Simulation summary

When a (110) slab of Li (ca. 10 Å thick) is calculated with PBEsol, the N(E) within ~0.2 eV of E<sub>F</sub> is 0.514 states/eV per atom.
We ran PBE on the niobium chromium carbide NbCr<sub>3</sub>C<sub>4</sub> (C2/m) and found that its N(E) within ~0.2 eV of E<sub>F</sub> is 0.650 states/eV per atom, its near-E<sub>F</sub> spin polarization is 30.64 % and its highest spin moment of any atom is 1.705 μ_B.
We ran PBEsol on the (11-20) face of PbSn intermetallic (R-3m) (5.1 Å thick film) and found that its N(E) within ~0.2 eV of E<sub>F</sub> is 0.786 states/eV per atom.
We ran WC on the (110) face of B2 RuAl (Pm-3m) (6.3 Å thick film) and found that its N(E) within ~0.2 eV of E<sub>F</sub> is 0.949 states/eV per atom.
We ran PBEsol on the (110) face of TiIn intermetallic (P4/mmm) (8.4 Å thick film) and found that its N(E) within ~0.2 eV of E<sub>F</sub> is 1.233 states/eV per atom.
We ran PBEsol on the (010) face of oP10-FeB<sub>4</sub> (7.9 Å thick film) (remark: doubtful) and found that its N(E) within ~0.2 eV of E<sub>F</sub> is 0.368 states/eV per atom.
We ran PBE on BaPd<sub>2</sub>SbBi (Pmm2) and found that its N(E) within ~0.2 eV of E<sub>F</sub> is 0.558 states/eV per atom.
We ran r²SCAN on the (11-20) face of tantalum vanadium nitride TaVN<sub>2</sub> (P-6m2) (8.5 Å thick film) and found that its N(E) within ~0.2 eV of E<sub>F</sub> is 0.154 states/eV per atom, its near-E<sub>F</sub> spin polarization is 19.35 % and its highest spin moment of any atom is 1.387 μ_B.
When the (110) face of Fe<sub>2</sub>CoAu intermetallic (Pmmm) (4.3 Å thick film) is calculated with PBE, the N(E) within ~0.2 eV of E<sub>F</sub> is 1.081 states/eV per atom and the highest spin moment of any atom is 2.843 μ_B.
We ran PBEsol on a (010) slab of PdAuSn<sub>8</sub> intermetallic (film thickness ~12 Å, plane indexed on the ordered lattice, Sb replacing the outermost Sn atoms) (remark: doubtful) and found that its N(E) within ~0.2 eV of E<sub>F</sub> is 0.493 states/eV per atom.
When a free-standing 2D crystal of tungsten telluride WTe<sub>2</sub> (Pmn2<sub>1</sub>) (1-layer-thick film) is calculated with r²SCAN (remark: doubtful: the k-mesh, or the interpolation on it, may be too coarse), the N(E) within ~0.2 eV of E<sub>F</sub> is 0.148 states/eV per atom.
We ran PBE on the (110) surface of ScTaMnCo (P4mm) (4.3 Å film) (remark: doubtful) and found that its N(E) within ~0.2 eV of E<sub>F</sub> is 1.181 states/eV per atom.
When a (11-20) slab of AuAg intermetallic (around 9 Å thick, {110} surface in the parent cubic setting, substitutional Cd on the outermost Ag sites) is calculated with PBE, the N(E) within ~0.2 eV of E<sub>F</sub> is 0.331 states/eV per atom.
We ran rev-vdW-DF2 on a free-standing 2D crystal of Ge<sub>2</sub>Si (I4/mmm) (2-layer stack) (remark: doubtful) and found that its N(E) within ~0.2 eV of E<sub>F</sub> is 0.372 states/eV per atom.
When a (111) slab of Pt<sub>3</sub>Zn intermetallic (ca. 9 Å thick) is calculated with revPBE, the N(E) within ~0.2 eV of E<sub>F</sub> is 0.958 states/eV per atom.
We ran PBEsol on the (11-20) face of RuIr intermetallic (R-3m) (5.4 Å thick film) and found that its N(E) within ~0.2 eV of E<sub>F</sub> is 1.178 states/eV per atom.
When the (0001) surface of Pt2Ga3 (P-3m1) (15.6 Å film) is calculated with WC, the N(E) within ~0.2 eV of E<sub>F</sub> is 0.208 states/eV per atom.
When a (001) film of HfC (about 12 Å thick, with V for the outermost Hf) is calculated with PBEsol (remark: doubtful), the N(E) within ~0.2 eV of E<sub>F</sub> is 0.241 states/eV per atom.
When the (010) face of In<sub>3</sub>AuSn intermetallic (Cm) (7.0 Å thick film) is calculated with PBEsol, the N(E) within ~0.2 eV of E<sub>F</sub> is 0.410 states/eV per atom.
We ran PBEsol on the (11-20) face of PtNiCuAl<sub>2</sub> intermetallic (P3m1) (8.1 Å thick film) and found that its N(E) within ~0.2 eV of E<sub>F</sub> is 0.535 states/eV per atom.
When L10 FeNi (P4/mmm) is calculated with PBE, the N(E) within ~0.2 eV of E<sub>F</sub> is 0.620 states/eV per atom, the average electron speed at the Fermi level is 4.705 10⁵ m/s, the near-E<sub>F</sub> spin polarization is -35.45 % and the highest spin moment of any atom is 2.626 μ_B. Experimentally, Fe0.5Ni0.5 (alloy, Fm-3m) has an ordered moment of 2.6 μB (for Fe, neutron diffraction and magnetometry).
When the (11-20) surface of TiMoN2 (P-6m2) (8.6 Å film) is calculated with PBE, the N(E) within ~0.2 eV of E<sub>F</sub> is 0.541 states/eV per atom.
We ran PW91 on CrSi2 (I4/mmm) (remark: doubtful) and found that its N(E) within ~0.2 eV of E<sub>F</sub> is 0.098 states/eV per atom.
When the (110) surface of LiBeIrCu (F-43m) (9.8 Å film) is calculated with PBE, the N(E) within ~0.2 eV of E<sub>F</sub> is 0.333 states/eV per atom.